DFT results

When the vacancy–W complex (V_O–W_Hf) in monoclinic hafnium(IV) oxide (O site with 3 Hf ligands, mean bond length 2.08 Å, net spin moment 3 μB when the charge is -1 and 2 μB when it is -2) is calculated with DFT-r2SCAN (remark: the spin is unsure; such values missed their lab check), the Franck–Condon relaxation energy in charge state -1 after a vertical transition from charge state -2 is 0.90 eV, the Huang–Rhys factor for lattice relaxation after the charge-state change -2 → -1, evaluated in charge state -1 is 28, the 1D effective phonon energy ħΩ, charge -1, -1/-2 CCD is 25 meV, the Franck–Condon relaxation energy in charge state -2 after a vertical transition from charge state -1 is 0.88 eV, the Huang–Rhys factor for lattice relaxation after the charge-state change -1 → -2, evaluated in charge state -2 is 25 and the 1D effective phonon energy ħΩ, charge -2, -1/-2 CCD is 28 meV.
When an Os atom occupying a Ga lattice site in β-gallium sesquioxide (Ga site with 6 O ligands, mean bond length 2.00 Å, net spin moment 2 μB when the charge is +1 and 1 μB when it is 0) is calculated with DFT-r2SCAN (remark: such values missed their lab check), the Franck–Condon relaxation energy in charge state +1 after a vertical transition from charge state 0 is 0.76 eV, the Huang–Rhys factor for lattice relaxation after the charge-state change 0 → +1, evaluated in charge state +1 is 13, the 1D effective phonon energy ħΩ, charge +1, +1/0 CCD is 50 meV, the Franck–Condon relaxation energy in charge state 0 after a vertical transition from charge state +1 is 0.72 eV, the Huang–Rhys factor for lattice relaxation after the charge-state change +1 → 0, evaluated in charge state 0 is 13 and the 1D effective phonon energy ħΩ, charge 0, +1/0 CCD is 49 meV.
We ran DD-r²SCAN on C on O's site in hexagonal La2O3 in P-3m1 (net spin 0 μB at charge +6 and 1 μB at charge +5, in a metastable form at charge +6) (remark: one charge is never the lowest (negative U); an unsure charge correction; such values missed their lab check) and found that its Franck–Condon relaxation energy in charge state +6 after a vertical transition from charge state +5 is 2.32 eV, its Huang–Rhys factor for lattice relaxation after the charge-state change +5 → +6, evaluated in charge state +6 is 54, its 1D effective phonon energy ħΩ, charge +6, +6/+5 CCD is 41 meV, its Franck–Condon relaxation energy in charge state +5 after a vertical transition from charge state +6 is 1.66 eV, its Huang–Rhys factor for lattice relaxation after the charge-state change +6 → +5, evaluated in charge state +5 is 37 and its 1D effective phonon energy ħΩ, charge +5, +6/+5 CCD is 43 meV.
When the N–As complex (N_i–As_N) in GaN (gallium mononitride) (total magnetization (μB): 0 for q = +3, 1 for q = +2) is calculated with DFT-HSE06 (remark: it has rearranged away from the named sites; one charge is never the lowest (negative U); from an extrapolated curve; such values missed their lab check), the Franck–Condon relaxation energy in charge state +2 after a vertical transition from charge state +3 is 1.79 eV.
When B on Si's site next to C on Si's site in β-Si3N4 in P63/m (net spin 2 μB at charge +1 and 1 μB at charge 0, in a metastable form at charge 0) is calculated with DFT-r2SCAN (remark: from an extrapolated curve; such values missed their lab check), the Franck–Condon relaxation energy in charge state +1 after a vertical transition from charge state 0 is 0.72 eV and the Huang–Rhys factor for lattice relaxation after the charge-state change 0 → +1, evaluated in charge state +1 is 11.
We ran DFT-r2SCAN on a Nb atom occupying a Ga lattice site in GaAs (gallium monoarsenide) (total magnetization (μB): 1 for q = +1, 2 for q = 0) (remark: such values missed their lab check) and found that its Franck–Condon relaxation energy in charge state +1 after a vertical transition from charge state 0 is 0.09 eV, its Huang–Rhys factor for lattice relaxation after the charge-state change 0 → +1, evaluated in charge state +1 is 4.2, its 1D effective phonon energy ħΩ, charge +1, +1/0 CCD is 20 meV, its Franck–Condon relaxation energy in charge state 0 after a vertical transition from charge state +1 is 0.09 eV, its Huang–Rhys factor for lattice relaxation after the charge-state change +1 → 0, evaluated in charge state 0 is 4.2 and its 1D effective phonon energy ħΩ, charge 0, +1/0 CCD is 21 meV.
We ran DFT-HSE06 on a S atom occupying an O lattice site in alpha-quartz germanium(IV) oxide (overall spin moment 0 μB when the defect charge is +2, 1 μB when it is +1, metastable arrangement when it is +1) (remark: it has rearranged away from the named sites; the same atoms are lower as another defect; such values missed their lab check) and found that its Franck–Condon relaxation energy in charge state +2 after a vertical transition from charge state +1 is 1.68 eV, its Huang–Rhys factor for lattice relaxation after the charge-state change +1 → +2, evaluated in charge state +2 is 87, its 1D effective phonon energy ħΩ, charge +2, +2/+1 CCD is 17 meV, its Franck–Condon relaxation energy in charge state +1 after a vertical transition from charge state +2 is 1.62 eV, its Huang–Rhys factor for lattice relaxation after the charge-state change +2 → +1, evaluated in charge state +1 is 97 and its 1D effective phonon energy ħΩ, charge +1, +2/+1 CCD is 14 meV.
We ran HISS on a Mg atom occupying a Sc lattice site in cubic scandium sesquioxide (Sc site with O coordination number 6 and average bond distance 2.12 Å, supercell moment 1 μB for charge 0, 0 μB for charge -1, metastable atomic arrangement for charge 0) (remark: the same atoms are lower as another defect; from an extrapolated curve; such values missed their lab check) and found that its Franck–Condon relaxation energy in charge state 0 after a vertical transition from charge state -1 is 1.39 eV and its Huang–Rhys factor for lattice relaxation after the charge-state change -1 → 0, evaluated in charge state 0 is 29.
We ran DFT-HSE06 on interstitial B in cubic BN (boron nitride) in F-43m (total magnetization (μB): 0 for q = +3, 1 for q = +2) (remark: one charge is never the lowest (negative U); from an extrapolated curve; such values missed their lab check) and found that its Franck–Condon relaxation energy in charge state +2 after a vertical transition from charge state +3 is 2.53 eV.
We ran HISS on the vacancy–Si complex (V_O–Si_Hf) in ordered Hf0.5Zr0.5O2 in Pc (O site, 2 Hf + 2 Zr neighbours at a mean 2.19 Å, net moment 1 μB at charge +1 and 0 μB at charge 0, metastable form at charge 0) (remark: one charge is never the lowest (negative U); such values missed their lab check) and found that its Franck–Condon relaxation energy in charge state +1 after a vertical transition from charge state 0 is 0.98 eV, its Huang–Rhys factor for lattice relaxation after the charge-state change 0 → +1, evaluated in charge state +1 is 24, its 1D effective phonon energy ħΩ, charge +1, +1/0 CCD is 33 meV, its Franck–Condon relaxation energy in charge state 0 after a vertical transition from charge state +1 is 0.92 eV, its Huang–Rhys factor for lattice relaxation after the charge-state change +1 → 0, evaluated in charge state 0 is 23 and its 1D effective phonon energy ħΩ, charge 0, +1/0 CCD is 32 meV.
When Mn on Al's site in rhombohedral LaAlO3 in R-3c (net spin 4 μB at charge 0 and 5 μB at charge -1) is calculated with DFT-r2SCAN (remark: such values missed their lab check), the Franck–Condon relaxation energy in charge state 0 after a vertical transition from charge state -1 is 1.26 eV, the Huang–Rhys factor for lattice relaxation after the charge-state change -1 → 0, evaluated in charge state 0 is 32, the 1D effective phonon energy ħΩ, charge 0, 0/-1 CCD is 34 meV, the Franck–Condon relaxation energy in charge state -1 after a vertical transition from charge state 0 is 1.26 eV, the Huang–Rhys factor for lattice relaxation after the charge-state change 0 → -1, evaluated in charge state -1 is 32 and the 1D effective phonon energy ħΩ, charge -1, 0/-1 CCD is 33 meV.
We ran DD-r²SCAN on an O-site vacancy in cubic ceric oxide (total magnetization (μB): 0 for q = +2, 1 for q = +1) (remark: from an extrapolated curve; such values missed their lab check) and found that its Franck–Condon relaxation energy in charge state +1 after a vertical transition from charge state +2 is 0.50 eV and its Huang–Rhys factor for lattice relaxation after the charge-state change +2 → +1, evaluated in charge state +1 is 9.5.
We ran DFT-HSE06 on a Co atom occupying a Mg lattice site in MgO (magnesium monoxide) (overall spin moment 0 μB when the defect charge is +1, 1 μB when it is 0, metastable arrangement when it is 0) (remark: the spin is unsure; a lower electronic state was found; such values missed their lab check) and found that its Franck–Condon relaxation energy in charge state +1 after a vertical transition from charge state 0 is 1.51 eV, its Huang–Rhys factor for lattice relaxation after the charge-state change 0 → +1, evaluated in charge state +1 is 21, its 1D effective phonon energy ħΩ, charge +1, +1/0 CCD is 69 meV, its Franck–Condon relaxation energy in charge state 0 after a vertical transition from charge state +1 is 1.65 eV, its Huang–Rhys factor for lattice relaxation after the charge-state change +1 → 0, evaluated in charge state 0 is 22 and its 1D effective phonon energy ħΩ, charge 0, +1/0 CCD is 70 meV.
When S on Ge's site next to a vacancy of Ge in diamond-cubic Ge in Fd-3m (net spin 1 μB at charge -1 and 0 μB at charge -2) is calculated with DFT-HSE06 (remark: less sure for a partly filled level; depends on the cell's size; such values missed their lab check), the Franck–Condon relaxation energy in charge state -1 after a vertical transition from charge state -2 is 0.05 eV, the Huang–Rhys factor for lattice relaxation after the charge-state change -2 → -1, evaluated in charge state -1 is 4.4, the 1D effective phonon energy ħΩ, charge -1, -1/-2 CCD is 12 meV, the Franck–Condon relaxation energy in charge state -2 after a vertical transition from charge state -1 is 0.06 eV, the Huang–Rhys factor for lattice relaxation after the charge-state change -1 → -2, evaluated in charge state -2 is 4.5 and the 1D effective phonon energy ħΩ, charge -2, -1/-2 CCD is 14 meV.
When a Mn atom occupying a Ti lattice site in anatase titanium(IV) oxide in I41/amd (total magnetization (μB): 4 for q = -1, 5 for q = -2) is calculated with DD-r²SCAN (remark: a lower electronic state was found; from an extrapolated curve; such values missed their lab check), the Franck–Condon relaxation energy in charge state -2 after a vertical transition from charge state -1 is 1.24 eV and the Huang–Rhys factor for lattice relaxation after the charge-state change -1 → -2, evaluated in charge state -2 is 30.
We ran HISS on the Na–Ge complex (Na_i–Ge_Si) in α-quartz silicon(IV) oxide (overall spin moment 1 μB when the defect charge is 0, 0 μB when it is -1, metastable arrangement when it is -1) (remark: one charge is never the lowest (negative U); such values missed their lab check) and found that its Franck–Condon relaxation energy in charge state 0 after a vertical transition from charge state -1 is 1.98 eV, its Huang–Rhys factor for lattice relaxation after the charge-state change -1 → 0, evaluated in charge state 0 is 45, its 1D effective phonon energy ħΩ, charge 0, 0/-1 CCD is 39 meV, its Franck–Condon relaxation energy in charge state -1 after a vertical transition from charge state 0 is 1.98 eV, its Huang–Rhys factor for lattice relaxation after the charge-state change 0 → -1, evaluated in charge state -1 is 51 and its 1D effective phonon energy ħΩ, charge -1, 0/-1 CCD is 34 meV.
We ran DD-r²SCAN on a Pb atom occupying an Al lattice site in alpha-aluminum(III) oxide (total magnetization (μB): 1 for q = 0, 0 for q = -1) (remark: such values missed their lab check) and found that its Franck–Condon relaxation energy in charge state 0 after a vertical transition from charge state -1 is 1.35 eV, its Huang–Rhys factor for lattice relaxation after the charge-state change -1 → 0, evaluated in charge state 0 is 28, its 1D effective phonon energy ħΩ, charge 0, 0/-1 CCD is 39 meV, its Franck–Condon relaxation energy in charge state -1 after a vertical transition from charge state 0 is 1.45 eV, its Huang–Rhys factor for lattice relaxation after the charge-state change 0 → -1, evaluated in charge state -1 is 31 and its 1D effective phonon energy ħΩ, charge -1, 0/-1 CCD is 39 meV.
When the B–As complex (B_C–As_Si) in 4H-carborundum (on the quasi-cubic site of C and the quasi-cubic site of Si, net spin 1 μB at charge +1 and 0 μB at charge 0) is calculated with DFT-r2SCAN (remark: one charge would lose its carrier to a band; such values missed their lab check), the Franck–Condon relaxation energy in charge state +1 after a vertical transition from charge state 0 is 0.13 eV, the Huang–Rhys factor for lattice relaxation after the charge-state change 0 → +1, evaluated in charge state +1 is 1.6, the 1D effective phonon energy ħΩ, charge +1, +1/0 CCD is 44 meV, the Franck–Condon relaxation energy in charge state 0 after a vertical transition from charge state +1 is 0.19 eV, the Huang–Rhys factor for lattice relaxation after the charge-state change +1 → 0, evaluated in charge state 0 is 2.3 and the 1D effective phonon energy ħΩ, charge 0, +1/0 CCD is 66 meV.
When a Pd atom occupying a Sn lattice site in rutile tin(IV) oxide (total magnetization (μB): 1 for q = +1, 0 for q = 0) is calculated with HISS (remark: such values missed their lab check), the Franck–Condon relaxation energy in charge state +1 after a vertical transition from charge state 0 is 1.11 eV, the Huang–Rhys factor for lattice relaxation after the charge-state change 0 → +1, evaluated in charge state +1 is 34, the 1D effective phonon energy ħΩ, charge +1, +1/0 CCD is 28 meV, the Franck–Condon relaxation energy in charge state 0 after a vertical transition from charge state +1 is 1.18 eV, the Huang–Rhys factor for lattice relaxation after the charge-state change +1 → 0, evaluated in charge state 0 is 31 and the 1D effective phonon energy ħΩ, charge 0, +1/0 CCD is 33 meV.
We ran DD-r²SCAN on the Fe–C complex (Fe_i–C_Si) in Si (elemental silicon) (overall spin moment 3 μB when the defect charge is +1, 2 μB when it is 0, metastable arrangement when it is 0) (remark: the pair isn't bound at some charges; such values missed their lab check) and found that its Franck–Condon relaxation energy in charge state +1 after a vertical transition from charge state 0 is 0.13 eV, its Huang–Rhys factor for lattice relaxation after the charge-state change 0 → +1, evaluated in charge state +1 is 5.7, its 1D effective phonon energy ħΩ, charge +1, +1/0 CCD is 23 meV, its Franck–Condon relaxation energy in charge state 0 after a vertical transition from charge state +1 is 0.10 eV, its Huang–Rhys factor for lattice relaxation after the charge-state change +1 → 0, evaluated in charge state 0 is 4.6 and its 1D effective phonon energy ħΩ, charge 0, +1/0 CCD is 22 meV.
When an As atom occupying an O lattice site in baddeleyite (zirconium(IV) oxide) (O site with Zr coordination number 4 and average bond distance 2.21 Å, supercell moment 0 μB for charge +5, 1 μB for charge +4, metastable atomic arrangement for charge +5) is calculated with DD-r²SCAN (remark: it has rearranged away from the named sites; one charge is never the lowest (negative U); an unsure charge correction; such values missed their lab check), the Franck–Condon relaxation energy in charge state +5 after a vertical transition from charge state +4 is 1.70 eV, the Huang–Rhys factor for lattice relaxation after the charge-state change +4 → +5, evaluated in charge state +5 is 55, the 1D effective phonon energy ħΩ, charge +5, +5/+4 CCD is 27 meV, the Franck–Condon relaxation energy in charge state +4 after a vertical transition from charge state +5 is 2.81 eV, the Huang–Rhys factor for lattice relaxation after the charge-state change +5 → +4, evaluated in charge state +4 is 110 and the 1D effective phonon energy ħΩ, charge +4, +5/+4 CCD is 24 meV.
We ran DD-r²SCAN on a Hf atom occupying an Al lattice site in AlN (aluminium nitride) (total magnetization (μB): 1 for q = 0, 2 for q = -1) (remark: the spin is unsure; such values missed their lab check) and found that its Franck–Condon relaxation energy in charge state 0 after a vertical transition from charge state -1 is 1.00 eV, its Huang–Rhys factor for lattice relaxation after the charge-state change -1 → 0, evaluated in charge state 0 is 26, its 1D effective phonon energy ħΩ, charge 0, 0/-1 CCD is 33 meV, its Franck–Condon relaxation energy in charge state -1 after a vertical transition from charge state 0 is 0.86 eV, its Huang–Rhys factor for lattice relaxation after the charge-state change 0 → -1, evaluated in charge state -1 is 22 and its 1D effective phonon energy ħΩ, charge -1, 0/-1 CCD is 33 meV.
We ran HISS on the vacancy–Al complex (V_Ga–Al_Ga) in monoclinic InGaZnO4 (indium gallium zinc oxide) in P2/m (ordered cation arrangement, net magnetization 1 μB (q = -2), 0 μB (q = -3), local-minimum rather than ground-state structure for q = -3) (remark: such values missed their lab check) and found that its Franck–Condon relaxation energy in charge state -2 after a vertical transition from charge state -3 is 1.33 eV, its Huang–Rhys factor for lattice relaxation after the charge-state change -3 → -2, evaluated in charge state -2 is 50, its 1D effective phonon energy ħΩ, charge -2, -2/-3 CCD is 23 meV, its Franck–Condon relaxation energy in charge state -3 after a vertical transition from charge state -2 is 1.55 eV, its Huang–Rhys factor for lattice relaxation after the charge-state change -2 → -3, evaluated in charge state -3 is 58 and its 1D effective phonon energy ħΩ, charge -3, -2/-3 CCD is 24 meV.
When Ag on a lattice site in diamond (carbon) (total magnetization (μB): 2 for q = -1, 1 for q = -2) is calculated with DD-r²SCAN (remark: the spin is unsure; such values missed their lab check), the Franck–Condon relaxation energy in charge state -1 after a vertical transition from charge state -2 is 0.12 eV, the Huang–Rhys factor for lattice relaxation after the charge-state change -2 → -1, evaluated in charge state -1 is 3.2, the 1D effective phonon energy ħΩ, charge -1, -1/-2 CCD is 38 meV, the Franck–Condon relaxation energy in charge state -2 after a vertical transition from charge state -1 is 0.12 eV, the Huang–Rhys factor for lattice relaxation after the charge-state change -1 → -2, evaluated in charge state -2 is 3.0 and the 1D effective phonon energy ħΩ, charge -2, -1/-2 CCD is 40 meV.